First-principles data

Calculations on the recoil ejection of Al from the surface of aluminum (111) (clean starting surface, added oxygen coverage 10.9 nm⁻²) (kick along the outward normal to the Al atom, which has 9 Al-Al and 3 Al-O bonds to the surface and lies 0.68 Å below the highest atom, 0.83 nm² cell at 0 K, one trajectory after a recoil of 9.519 eV) with r2SCAN molecular dynamics yield a rise in potential energy 6.62 fs into the simulation of 0.57 eV, a rise in potential energy 13.46 fs into the simulation of 0.78 eV, a rise in potential energy 19.24 fs into the simulation of 1.01 eV, a rise in potential energy 26.53 fs into the simulation of 2.76 eV, a rise in potential energy 33.54 fs into the simulation of 3.85 eV and a rise in potential energy 43.32 fs into the simulation of 4.36 eV.

Calculations on the recoil ejection of SiH2 from the surface of hydrogen-terminated Si0.5Ge0.5 (100)-(2×1) with singly capped dimer atoms, modified by adding 2.4 × 10¹⁴ cm⁻² of HF (kick along the outward normal to the group SiH2 as a whole, which has 2 Si-Ge bonds to the surface and whose Si lies 2.95 Å below the highest atom, 1.22 nm² cell at 0 K, one trajectory after a recoil of 5.216 eV) with r2SCAN molecular dynamics yield a rise in potential energy 145.3 fs into the simulation of 4.49 eV, a rise in potential energy 178.3 fs into the simulation of 4.39 eV, a rise in potential energy 214.3 fs into the simulation of 4.35 eV, a rise in potential energy 253.3 fs into the simulation of 4.45 eV and a rise in potential energy 296.8 fs into the simulation of 4.69 eV.

With r2SCAN molecular dynamics, we obtain for the recoil ejection of H2O from the surface of hydroxylated monoclinic HfO2(-111), with 2.3 terminal OH, 2.3 bridging OH and 2.3 H2O per nm² (kick along the outward normal to the group H2O as a whole, which has 1 O-Hf bond to the surface and whose O lies 0.25 Å below the highest atom, 1.31 nm² cell at 0 K, one trajectory after a recoil of 1.59 eV) (remark: may be off, as the trajectory didn't conserve energy well) a rise in potential energy 13.3 fs into the simulation of 0.40 eV, a rise in potential energy 29.8 fs into the simulation of 0.84 eV, a rise in potential energy 49.3 fs into the simulation of 1.07 eV, a rise in potential energy 71.8 fs into the simulation of 1.16 eV and a rise in potential energy 100.3 fs into the simulation of 1.21 eV.

With r2SCAN molecular dynamics, we obtain for the recoil ejection of SiHBr2 from the surface of (100) silicon substrate, originally bare with buckled dimers in a p(2×2) pattern, that has taken up 6.8 × 10¹⁴ HBr/cm² (kick along the outward normal to the group SiHBr2 as a whole, which has 1 Si-Si bond to the surface and whose Si lies 1.29 Å below the highest atom, 1.18 nm² cell at 0 K, one trajectory after a recoil of 3.642 eV) a rise in potential energy 27.19 fs into the simulation of 0.37 eV, a rise in potential energy 57.99 fs into the simulation of 1.08 eV, a rise in potential energy 95.39 fs into the simulation of 2.01 eV, a rise in potential energy 148.19 fs into the simulation of 2.99 eV and a rise in potential energy 297.79 fs into the simulation of 3.04 eV.

With r2SCAN molecular dynamics, we obtain for the recoil ejection of AlCl(OH2) from the surface of reconstructed amorphous Al2O3 with OH, plus 3.6 HCl per nm² (kick along the outward normal to the group AlCl(OH2) as a whole, which has 3 Al-O bonds to the surface and whose Al lies 1.47 Å below the highest atom, 1.11 nm² cell at 0 K, one trajectory after a recoil of 10.38 eV) (remark: may be off, as the trajectory didn't conserve energy well; a learned potential made the glass) a rise in potential energy 10.3 fs into the simulation of 1.05 eV, a rise in potential energy 22.3 fs into the simulation of 2.73 eV, a rise in potential energy 35.8 fs into the simulation of 4.08 eV, a rise in potential energy 52.3 fs into the simulation of 5.37 eV, a rise in potential energy 71.8 fs into the simulation of 6.36 eV and a rise in potential energy 100.3 fs into the simulation of 7.29 eV.

With r2SCAN molecular dynamics, we obtain for the recoil ejection of Cu from the surface of initially bare Cu(111), then modified (added F: 4.6 per nm²) (kick along the outward normal to the Cu atom, which has 9 Cu-Cu and 1 Cu-F bonds to the surface and lies 1.45 Å below the highest atom, 0.66 nm² cell at 0 K, one trajectory after a recoil of 5.57 eV) (remark: may be off, as the trajectory didn't conserve energy well) a rise in potential energy 14.14 fs into the simulation of 0.51 eV, a rise in potential energy 26.02 fs into the simulation of 0.85 eV, a rise in potential energy 41.41 fs into the simulation of 1.58 eV, a rise in potential energy 58.52 fs into the simulation of 2.70 eV, a rise in potential energy 77.91 fs into the simulation of 3.44 eV and a rise in potential energy 100.79 fs into the simulation of 4.23 eV.

With r2SCAN molecular dynamics, we obtain for one impact of a neutral 25 eV Ar atom on β-phase Si3N4(0001) with NH2 at 6.0 and NH at 6.0 per nm², following replacement of 4.0 NH2 per nm² with Cl (incident along the normal, aimed at a point 0.1 Å from the highest Si atom, on a line that passes 0.53 Å from H 0.8 Å above the top and 0.93 Å from N at the top, slab at 0 K, depths below the host's highest atom, negative above it) (remark: the total energy wasn't well conserved; one trajectory, not a mean) a rise in potential energy 1.2 fs into the simulation of -0.01 eV, a rise in potential energy 7.1 fs into the simulation of 0.04 eV, a rise in potential energy 13 fs into the simulation of 0.78 eV, a rise in potential energy 18.9 fs into the simulation of 3.63 eV, a rise in potential energy 24.8 fs into the simulation of 6.33 eV and a rise in potential energy 26.3 fs into the simulation of 6.55 eV.

With r2SCAN molecular dynamics, we obtain for one impact of a neutral 50 eV Ar atom on (2×1) O overlayer of 0.5 ML coverage on Mo(110), O in threefold hollows (incident at 75° from the normal, on a line that passes 1.77 Å from O 1.1 Å above the top and 0.94 Å from O 1.1 Å above the top, slab at 0 K, depths below the host's highest atom, negative above it) (remark: one trajectory, not a mean) a rise in potential energy 25.9 fs into the simulation of 0.00 eV, a rise in potential energy 30.1 fs into the simulation of 0.30 eV, a rise in potential energy 60 fs into the simulation of 1.46 eV, a rise in potential energy 71.3 fs into the simulation of 4.98 eV, a rise in potential energy 86.7 fs into the simulation of 3.84 eV and a rise in potential energy 122.5 fs into the simulation of 3.71 eV.

With r2SCAN molecular dynamics, we obtain for one impact of a neutral 50 eV Ar atom on α-quartz SiO2(0001) with 9.7 geminal silanols per nm², after adding 2.8 HF per nm² (incident along the normal, on a line that passes 1.49 Å from H 2.4 Å above the top and 1.65 Å from O 1.6 Å above the top, slab at 0 K, depths below the host's highest atom, negative above it) (remark: the total energy wasn't well conserved; one trajectory, not a mean) a rise in potential energy 0.8 fs into the simulation of -0.03 eV, a rise in potential energy 5 fs into the simulation of -0.01 eV, a rise in potential energy 9.2 fs into the simulation of 0.32 eV, a rise in potential energy 13.4 fs into the simulation of 1.74 eV, a rise in potential energy 17.6 fs into the simulation of 4.15 eV and a rise in potential energy 22 fs into the simulation of 5.91 eV.

Calculations on the recoil ejection of GeF from the surface of initially bare Ge(100), with buckled dimers (p(2×2)), then modified (added HF: 1.6 per nm²) (kick along the outward normal to the group GeF as a whole, which has 3 Ge-Ge bonds to the surface and whose Ge lies 1.68 Å below the highest atom, 1.28 nm² cell at 0 K, one trajectory after a recoil of 6.676 eV) with r2SCAN molecular dynamics yield a rise in potential energy 145.3 fs into the simulation of 4.74 eV, a rise in potential energy 179.8 fs into the simulation of 5.10 eV and a rise in potential energy 220.3 fs into the simulation of 5.29 eV.

With r2SCAN molecular dynamics, we obtain for the recoil ejection of N from the surface of bare θ-TaN(0001), ending in Ta (kick along the outward normal to the N atom, which has 6 N-Ta bonds to the surface and lies 1.47 Å below the highest atom, 0.89 nm² cell at 0 K, one trajectory after a recoil of 11.13 eV) a rise in potential energy 4.48 fs into the simulation of 2.10 eV, a rise in potential energy 9.9 fs into the simulation of 5.97 eV, a rise in potential energy 15.7 fs into the simulation of 6.06 eV, a rise in potential energy 21.99 fs into the simulation of 2.35 eV, a rise in potential energy 26.33 fs into the simulation of 1.43 eV and a rise in potential energy 31.66 fs into the simulation of 3.65 eV.

Calculations on the recoil ejection of MoF from the surface of F-substituted monolayer MoS2 (2.9 F per nm² on S sites) (kick along the outward normal to the group MoF as a whole with ligands that it shared with its neighbours, which has 5 Mo-S and 1 F-Mo bonds to the surface and whose Mo lies 1.53 Å below the highest atom, 1.40 nm² cell at 0 K, one trajectory after a recoil of 14.24 eV) with r2SCAN molecular dynamics yield a rise in potential energy 10.66 fs into the simulation of 2.71 eV, a rise in potential energy 24.28 fs into the simulation of 5.22 eV, a rise in potential energy 40.89 fs into the simulation of 6.68 eV, a rise in potential energy 59.12 fs into the simulation of 8.19 eV, a rise in potential energy 78.47 fs into the simulation of 7.86 eV and a rise in potential energy 94.81 fs into the simulation of 7.70 eV.

With r2SCAN molecular dynamics, we obtain for the recoil ejection of TiCl from the surface of initially bare TiN(100), then modified (added Cl: 8.4 per nm²) (kick along the outward normal to the group TiCl as a whole, which has 5 Ti-N bonds to the surface and whose Ti lies 2.21 Å below the highest atom, 0.71 nm² cell at 0 K, one trajectory after a recoil of 10.87 eV) a rise in potential energy 224.99 fs into the simulation of 7.67 eV.

With r2SCAN molecular dynamics, we obtain for the recoil ejection of H from the surface of AlN(10-10) terminated by one NH2 per surface Al atom and one H per surface N atom (kick along the outward normal to the H atom, which has 1 H-N bond to the surface and is outermost, 0.93 nm² cell at 0 K, one trajectory after a recoil of 5.518 eV) a rise in potential energy 1.77 fs into the simulation of 1.93 eV, a rise in potential energy 4.25 fs into the simulation of 4.00 eV, a rise in potential energy 9.01 fs into the simulation of 4.79 eV, a rise in potential energy 15.47 fs into the simulation of 4.98 eV and a rise in potential energy 22.55 fs into the simulation of 5.05 eV.